Ra2Sn (space group Fm-3m), neutral Sn-on-Ra antisite, 24-atom cell by hybrid DFT (HSE06) (remark: doubtful) -> calculated width of the largest electronic gap close to E$_{F}$ 0.332 eV, calculated energy separation between the highest filled and lowest empty states 0.332 eV